First-principles data

Formula, Symmetry, System, Method, "Mean in-plane stress, positive in tension [GPa]"
CTe2, Pbcn, "+2.4% biaxial strain in the (001) plane, other dimensions held", PET-OMAD-S+D3(BJ) (machine-learned potential), 0.637
HgP2, P63/mmc, "+3% biaxial strain in the (0001) plane, other dimensions held", r2SCAN+D3(BJ), 3.799
Ta₂Co₂Al intermetallic, P4/mbm, "+3% biaxial strain in (001), no Poisson relaxation", DFT (PBEsol), 11.99
Hf₃TiC₂S₂, P-3m1, +1.2% equibiaxial strain in (0001), DFT (r2SCAN), 4.354
Sb2InSn, P4/mmm, -2% biaxial strain in the (001) plane, optB88-vdW, -2.689
BaLaMn₂S₅ (barium lanthanum manganese sulfide), P4/mmm, -0.75% equibiaxial strain in (001), DFT (PBEsol), -1.239
RuIrNi2Al4, Pmm2, +2.25% biaxial strain in the (001) plane, DFT (r2SCAN), 7.902
Zr₂Ti₅C₃N₄, R3m, +1.2% equibiaxial strain in (0001), GFN1-xTB (tight binding), 5.198
Sc₅InN₆ (scandium indium nitride), P4/mmm, "-3% biaxial strain in (001), no Poisson relaxation", DFT (r2SCAN), -18.54
Pt₅PdCo₆ intermetallic, Immm, +2.4% equibiaxial strain in (001), EAM (force field), 4.383
ZnAc₂O₄ (zinc actinium oxide), I4/mmm, +1% equibiaxial strain in (001), MACE-MPA-0+D3(BJ) (machine-learned potential), 2.366
InGa₃N₃Sb, Cm, +2.4% equibiaxial strain in (001), AM05, 1.820
WTiO₄ (tungsten titanium oxide), I4₁md, +2.4% equibiaxial strain in (001), DFT (r2SCAN), 8.691
LaNd2SnO, P4/mmm, -2% biaxial strain in the (001) plane, DFT (PBEsol), -3.972
CaZrSiGeO₇, P1, "-2.4% biaxial strain in (001), no Poisson relaxation", DFT (PBEsol), -7.325
CrRhNi2, F222, +1.2% biaxial strain in the (001) plane, MACE-MPA-0 (machine-learned potential), 3.530
Cu₄Al intermetallic, P2₁3, +1% equibiaxial strain in (001), DFT (r2SCAN), 1.697
scheelite lutetium niobate, I4₁/a, "+2.4% biaxial strain in (001), no Poisson relaxation", DFT (r2SCAN), 8.811
Sc5CoGa4, P4/mmm, -2% biaxial strain in the (001) plane, DFT (PBEsol), -1.372
Na₂CuSbS₄, Amm2, +1.5% equibiaxial strain in (001), DFT (r2SCAN), 0.536
C₄H₁₆B₅NO₁₁, P1, -1.5% equibiaxial strain in (001), r2SCAN+rVV10, -0.485
Ca2SnO4, Pbam, "+3% biaxial strain in the (100) plane, other dimensions held", DFT (PBEsol), 8.004
AgNi2VS4, P-42m, +2% biaxial strain in the (001) plane, DFT (PBEsol), 2.028
PdNi₂ intermetallic, P-3m1, "+1.5% biaxial strain in (0001), no Poisson relaxation", DFT (PBEsol), 6.802